α-Al2O3 in R-3c, no. 167, H-C pair (H_i–C_Al), charge +2, atom: O with 1 C at 1.29 Å and 2 Al at 1.98 to 1.99 Å, 1.3 Å from the defect / r2SCAN meta-GGA / O Bader charge q (ground state): -1.37 e / Bader charge difference Δq of O (defective minus pristine crystal): 0.30 e
InGaZnO4 (amorphous, bare surface), O atom (bonded to Mo) of intact adsorbed MoO2Cl2, adsorbate coverage of 0.86 per nm² / r2SCAN on r2SCAN+rVV10 geometries (remark: one small patch, and a learned potential made the glass; partly dissociated, with a bond stretched by over 18%; at best metastable, as a reacted form is lower; less sure, as electrons probably drifted into a level that the hole pulls down) / O Bader charge (core-hole state, incl. hole charge): -0.47 e / Bader electron gain ΔN of the adsorbate in response to core ionization (overestimates the transferred charge): 0.40
monoclinic ZrO2(-111) hydroxylated to 4.5 bridged OH groups/nm², O atom (bonded to Ru; accepting an H bond from O; one of 2 alike) of intact adsorbed RuO4, adsorbate coverage of 0.75 per nm² / r2SCAN on r2SCAN+rVV10 geometries (remark: a bond of the surface opens; less sure, as electrons probably drifted into a level that the hole pulls down) / O Bader charge (core-hole state, incl. hole charge): -0.48 e / Bader electron gain ΔN of the adsorbate in response to core ionization (overestimates the transferred charge): 0.57
amorphous SiO2 with 4.1 OH groups/nm², surface O atom (bonded to Si, and to Si of the adsorbate; accepting an H bond from O; 0.4 Å below the adsorbate-free surface's top heavy atom) beside the adsorbed product of the step O-H* + SiPh(OMe)3 → O-SiPh(OMe)2* + MeOH, adsorbate coverage of 0.69 per nm² / r2SCAN on r2SCAN+rVV10 geometries (remark: one small patch, and a learned potential made the glass; the surface is metastable, as it has a lower form; the product may have lower forms) / ground-state QTAIM charge of O: -1.62 e / O Bader charge (core-hole state, incl. hole charge): -0.92 e
ZnO, vacancy-Cu pair (V_O–Cu_Zn), charge -1, atom: O with 3 Zn at 1.95 Å and 1 Cu at 2.16 Å, 2.2 Å from the defect / r2SCAN meta-GGA / O Bader charge q (ground state): -1.25 e / Bader charge difference Δq of O (defective minus pristine crystal): 0.02 e
rutile SnO2 in P42/mnm, Y on Sn's site, charge -1 / r2SCAN meta-GGA / q_Bader(O) averaged over 6 atoms 2.2 Å from the defect center: -1.32 e / q_Bader(Sn) averaged over 2 atoms 3.2 Å from the defect center: 2.58 e / q_Bader(O) averaged over 4 atoms 3.6 Å from the defect center: -1.30 e / q_Bader(Sn) averaged over 3 atoms 3.7 Å from the defect center: 2.57 e
β-Ga2O3, interstitial H (H_i), charge +1, atom: O with 1 H at 1.07 Å, 3 Ga at 1.93 to 2.12 Å and 1 O at 2.46 Å, 1.1 Å from the defect / r2SCAN meta-GGA / O Bader charge q (ground state): -1.32 e / Bader charge difference Δq of O (defective minus pristine crystal): -0.02 e
HfZrO4 in Pc, N on O's site next to a vacancy of O, polar orthorhombic phase, Hf and Zr in alternate (001) planes, charge +1, on the O site with 2 Hf at 2.04 to 2.13 Å and 1 Zr at 2.17 Å and the O site with 2 Hf at 2.13 to 2.25 Å and 2 Zr at 2.13 to 2.26 Å, atom: O with 2 Hf at 2.04 to 2.15 Å and 2 Zr at 2.20 to 2.33 Å, 4.3 Å from the defect / r2SCAN meta-GGA / O Bader charge q (ground state): -1.31 e / Bader charge difference Δq of O (defective minus pristine crystal): 0.03 e